First-principles data

At the r2SCAN level, interstitial O in amorphous In-Zn oxide (In:Zn = 1:1) (at a site where it rests at charge 0 as a peroxide ion, with O bonded to In at 2.16 Å, In at 2.16 Å, and O bonded to Zn at 2.01 Å, In at 2.23 Å) (remark: a learned potential made the glass; not checked against measurements, and a related check on crystals missed; a single hole may be bound too weakly; one site in one model) shows a transition level below conduction band (0/-1) of 0.24 eV, a transition level below conduction band (-1/-2) of 0.54 eV, a transition level above valence band (0/-1) of 0.76 eV and a transition level above valence band (-1/-2) of 0.46 eV.
At the PBE0-D3(BJ)//ωB97X-D3(BJ) level, gaseous Ru(SiH3)Cl3 (remark: a species has a lower, rearranged form) shows an energy of the singlet relative to the triplet of 10.0 kJ/mol.
At the r2SCAN on r2SCAN+rVV10 geometries level, Mg on the Zr sublattice at the 180° domain boundary on (010) in polar orthorhombic ZrO2 (Pca2_1, No. 29) (defect at (0, 0, 0) of the nonpolar prototype cell, charge state -2, one per 54 Å² of a Pbca-type wall that reverses the tetragonal pattern, keeps polar-layer registry and moves with O crossing the cation plane) (remark: not checked against measurements; uncorrected for its images' field, which can attract the wall) shows a barrier for the wall to step through the defect (easier direction) of 0.774 eV, a barrier for the wall to step through the defect (harder direction) of 0.818 eV, a highest overall climb for the wall to pass the defect (easier direction) of 0.784 eV and a highest overall climb for the wall to pass the defect (harder direction) of 0.818 eV.
At the HSE06-D3(BJ)//r2SCAN+rVV10 level, the reaction O-H* + HfCp(NMe2)3 → O-Hf(C5H5)(NMe2)2* + HNMe2 (HfCp(NMe2)3 = (cyclopentadienyl)tris(dimethylamido)hafnium) at a full inhibitor layer of methanesulfonic acid (bound by MeSO3H + OH* → CH3SO3* + H2O; 3.4 per nm²), less one molecule per cell, on amorphous SiO2 with 4.1 OH/nm² (A = 1.45 nm² per cell) (remark: not checked against measurements; a spectator ligand has slipped on or left its metal; one patch of a glass that a learned potential made; the slab has a lower form) shows a reaction energy (from the separated reactants to the adsorbed products) of -0.33 eV.
At the transition-state theory on optB88-vdW//r2SCAN+rVV10 level, tetrakis(dimethylamido)hafnium adsorbed on a full inhibitor layer of trichloro(propyl)silane (bound by Si(nPr)Cl3 + H* → SiC3H7Cl2* + HCl; 2.5 per nm²), less one molecule per cell, on amorphous HfO2 with 6.7 OH/nm² (1.19 nm² periodic slab, gas held at 10 Pa) (remark: not checked against measurements; one patch of a glass that a learned potential made; with estimated vibrations) shows a log10 of the equilibrium fractional coverage by the intact molecule, ignoring reactions (250 °C) of -3.8.
At the CCSD(T)//ωB97X-D3(BJ) level, the gas-phase dissociative electron attachment e⁻ + AlCl3(NHMe2) → AlCl2(NHMe2)⁻ + Cl (remark: not checked against measurements) shows a thermochemical threshold energy at 0 K of 4.09 eV.
According to LAK on r2SCAN geometries, an O atom (neighbours Zn at 1.97 Å (which has 5 O), Zn at 2.00 Å (4 O), Zn at 2.05 Å (4 O), In at 2.07 Å (5 O); 2.44 Å from the defect) at interstitial H (charge -1; as H on metal; nearest metals Zn at 1.6 Å, Zn at 1.8 Å, In at 2.7 Å, In at 2.7 Å and Zn at 3.2 Å) in non-crystalline InGaZnO4 (remark: such values missed their lab check; a learned potential made the glass; usually not the lowest form at this charge; includes a lasting rearrangement of the glass) has a quadrupole coupling C_Q of ¹⁷O of -2.38 MHz and a field-gradient asymmetry η of 0.55.
At the rev-vdW-DF2 level, the surface reaction TaNF(ads) → TaF(ads) + N(ads) on ε-TaN(10-11) with N termination (remark: this method puts whole depositions too far uphill) shows a reaction energy (each species adsorbed separately) of 0.96 eV.
At the PBEsol level, tetragonal P42/nmc HfO2 with Gd substituting 6.25% of the cation sites and F substituting 3.12% of the anion sites (no applied stress, one SQS realization with cell contents Hf30Gd2O62F2) (remark: not checked against measurements; the tetragonal cell is distorted, and is tetragonal only on average) shows a mean optical permittivity of 5.04.
At the harmonic transition-state theory on r2SCAN+rVV10//rev-vdW-DF2 level, the reaction C2H2* → 2 CH* on Al-terminated θ-CuAl2(001) (remark: the same calculation in rev-vdW-DF2 missed its lab check on barriers; the surface itself rearranges) shows a log10 of the forward rate constant in s⁻¹ (200 °C) of -0.2, a log10 of the forward rate constant in s⁻¹ (300 °C) of 2.1, a log10 of the forward rate constant in s⁻¹ (400 °C) of 3.7, a log10 of the backward rate constant in s⁻¹ (300 °C, per site at unit coverages) of -5.4 and a log10 of the reaction probability per collision from the gas (300 °C) of 0.0.
At the r2SCAN-D4//ωB97X-D3(BJ) level, the gas-phase dissociative electron attachment e⁻ + GaCl2(NMe3) → GaCl(NMe3) + Cl⁻ (remark: not checked against measurements) shows a thermochemical threshold energy at 0 K of -0.70 eV.
According to r2SCAN, a pair made of a vacancy on the oxygen sublattice and carbon replacing oxygen in baddeleyite (ZrO2) (ground-state structure at each charge state q) (remark: not checked against measurements) has a transition level above valence band (0/-1) of 3.59 eV, a pressure coefficient of the transition level's height above the valence band (0/-1) of 7 meV/GPa and a pressure coefficient of the transition level's depth below the conduction band (0/-1) of -6 meV/GPa.
According to rev-vdW-DF2, acetic acid adsorbed on bare NiSi(010), in the setting Pnma, whose b is the shortest axis (molecular adsorption, coverage 0.89 nm⁻²) (remark: the thin slab distorts; the surface is metastable, as it has a lower form; at best metastable, as a reacted form is lower in r2SCAN+rVV10) has a shortest bond from adsorbate O to surface Si of 1.70 Å.
At the detailed balance with unit sticking on r2SCAN+rVV10//rev-vdW-DF2 level, MoO2Cl2 adsorbed on Si-terminated tetragonal MoSi2(112) (remark: the same calculation in rev-vdW-DF2 missed its lab check on binding energies; some starts fell apart, so it may be short-lived) shows a log10 of the desorption rate constant in s⁻¹ (200 °C) of -15.6, a log10 of the desorption rate constant in s⁻¹ (300 °C) of -9.8 and a log10 of the desorption rate constant in s⁻¹ (400 °C) of -5.7.
According to ωB97M-V//PBE0-D3(BJ), the gas-phase reaction TaHCl4 → TaCl3 + HCl (remark: not checked against measurements; spin-contaminated; a ground state's spin is unsure) has a reaction enthalpy at 298 K of 223.0 kJ/mol, a Gibbs energy of reaction at 298 K and 1 bar of 179 kJ/mol, a Gibbs energy of reaction at 500 K and 1 bar of 150 kJ/mol and a Gibbs energy of reaction at 700 K and 1 bar of 121 kJ/mol.
According to r2SCAN, the Σ29 (423)[11-2] symmetric tilt grain boundary in rock-salt MgO (remark: from thin grains and few k-points, so it can be tenths of an eV off) has a highest occupied level relative to the bulk valence band maximum of 0.35 eV and a lowest empty level relative to the bulk conduction band minimum of -1.34 eV.
At the r2SCAN level, the Σ7 (21-30) twin boundary in WC-type MoP (remark: not checked against measurements) shows a grain boundary energy of 1.171 J/m² and an excess volume per area of 0.14 Å.
According to ωB97M-V/C-PCM//B3LYP-D4, the aqueous reaction H2O + H4O6Si4 (SMILES O1[SiH]2O[SiH]3O[SiH]1O[SiH](O2)O3) → H6O7Si4 (SMILES O[SiH]1O[SiH]2O[SiH](O)O[SiH](O1)O2) (undissociated solutes at 1 mol L⁻¹ in pure water, no explicit solvent molecules) (remark: checked against only a few measurements) has a Gibbs energy of reaction at 25 °C of -52.6 kJ/mol.
According to r2SCAN, interstitial Ag in HfN in Fm-3m (remark: not checked against measurements; it pushes an atom of N off its site) has a solution energy (against bulk Ag) of 10.94 eV.
According to r2SCAN + T-matrix and Boltzmann transport, indium replacing carbon in 4H-SiC (hexagonal C position in the 4H lattice, charge q = +1, 2 unpaired e⁻, free-carrier scattering omitted, directional avg.) (remark: this method missed its lab check on dopants that give free carriers; the defect's scattering is probably a little low; leaves out scattering by the defect's spin or reorientation) has a lattice thermal conductivity at 300 K (1e17 defects/cm³) of 425 W/(m K), a lattice thermal conductivity at 300 K (1e18 defects/cm³) of 398 W/(m K), a lattice thermal conductivity at 300 K (1e19 defects/cm³) of 286 W/(m K) and a lattice thermal conductivity at 300 K (1e20 defects/cm³) of 119 W/(m K).
At the r2SCAN-D4//ωB97X-D3(BJ) level, LaCl2⁻ formation by electron attachment to gas-phase LaCl2I with loss of a neutral iodine atom (remark: not checked against measurements; includes a large, rough spin-orbit shift) shows a thermochemical threshold energy at 0 K of 2.63 eV.
According to r2SCAN-D4/SMD//B3LYP-D4 with 12 explicit outer waters, the aqueous equilibrium [VO2Cl2]⁻ + H2O ⇌ [VO2Cl2(OH)]²⁻ + H⁺ (remark: the same calculation in ωB97M-V/SMD missed its lab check; the method's mean absolute error on like measurements is 2.6 log units) has a pKa at 25 °C of 5.2.
At the PBEsol + Kubo-Greenwood level, copper atoms randomly occupying tantalum lattice sites in Ta2N in P-3m1, no. 164 (mean over directions with stationary atoms, defect-to-lattice-site ratio 3.0:100, or 5% of the tantalum positions) (remark: not checked against measurements) shows a residual resistivity of 52.5 μΩ cm and a residual resistivity per defect concentration of 17 μΩ cm per % of sites.
At the rev-vdW-DF2 level, the elementary step CCHCHCHC* + * → CHCHC* + CHC* on Si-terminated NiSi2(111) (remark: not checked against measurements; the surface itself rearranges) shows a reaction energy (each species adsorbed separately) of 0.43 eV.
At the HSE06 level, Gd on Al's site in alpha-Al2O3 in R-3c (remark: a charge may not be stable; the host's gap may be too narrow; 4f levels left out) shows a transition level above valence band (+1/0) of 0.48 eV and a transition level below conduction band (+1/0) of 7.63 eV.
According to PBEsol, AlN:Sc (20.8 cat%), layered hexagonal structure with the layers fixed flat (no applied stress, one SQS realization with cell contents Al38Sc10N48) (remark: not checked against measurements) has an energy relative to the wurtzite phase of 95.9 meV per formula unit.
At the r2SCAN+rVV10 level, non-polar orthorhombic (Pbcn) Hf0.5Zr0.5O2 with Te on 12.5% of the cation sites (stress-free, one quasi-random Hf14Zr14Te4O64 cell) shows an effective coordination number of Te of 4.8, a mean bond length of Te of 2.066 Å, an effective coordination number of Hf of 5.9, a mean bond length of Hf of 2.090 Å, an effective coordination number of Zr of 6.0 and a mean bond length of Zr of 2.109 Å.
According to HSE06 on r2SCAN+rVV10 geometries, Mg substituting for Zn paired with an O vacancy at the 180° domain wall on (21-30) in wurtzite ZnO (IDB*-type boundary kinked every 2½ cells, advancing by displacement of its kinks, defect in the 0 charge state occupying (0.333, 0.667, 0) and (0.333, 0.667, -0.5) of the non-polar parent structure's cell, 89 Å² of wall per defect) (remark: not checked against measurements) has a barrier for the wall to step through the defect (easier direction) of 0.133 eV, a barrier for the wall to step through the defect (harder direction) of 0.408 eV, a highest overall climb for the wall to pass the defect (easier direction) of 0.591 eV, a highest overall climb for the wall to pass the defect (harder direction) of 1.009 eV and a barrier for the same area of wall without the defect of 0.486 eV.
According to r2SCAN+rVV10, Al adatom on free-standing graphene with a divacancy having 4 edge C atoms substituted by O (remark: not checked against measurements; a trap on the path costs more to leave) has a barrier to pass through the sheet from where it lands of 1.11 eV.
According to PBEsol, Ti diffusion along the Σ9 (114)[1-10] symmetric tilt grain boundary in bcc W (remark: the same calculation in r2SCAN missed its lab check) has a segregation energy from its most stable site in bulk W (negative if bound) of -0.37 eV.
At the transition-state theory on rev-vdW-DF2//r2SCAN+rVV10 level, the etch step Cl2(g) → Cl (on a further Si) + Cl (on a further Si), with the surface's Ge-Si and Ge-Si parted (the first reaction of Cl2 near the Ge-Ge back bond of (*Ge)2(*SiH)GeH) on Si0.5Ge0.5(100)-(2×1), with one H on each dimer atom (1.22 nm² cell) (remark: r2SCAN+rVV10 missed its lab check on barriers; a lower path may exist; another bond may react more easily; one random arrangement of the alloy; the path was followed in a higher electronic state) shows a log10 of the rate of crossing the barrier in s⁻¹ (from the gas at 1 Torr, per free site, 250 °C) of 4.5, a log10 of the rate of crossing the barrier in s⁻¹ (from the gas at 1 Torr, per free site, 600 °C) of 4.0, a log10 of the rate constant of crossing the barrier in s⁻¹ (from the adsorbed state, 25 °C) of 10.3, a log10 of the rate constant of crossing the barrier in s⁻¹ (from the adsorbed state, 250 °C) of 11.1 and a log10 of the rate constant of crossing the barrier in s⁻¹ (from the adsorbed state, 600 °C) of 11.6.
At the rev-vdW-DF2 level, an ordered monolayer of the alcohol C12H26O (R-OH → RO* + ½ H2, R = dodecyl) on bare Ru(0001) surface (remark: this kind of calculation missed its lab check) shows a packing density with the lowest energy per molecule (out of 3.97, 4.54 and 5.29) of 3.97 molecules/nm².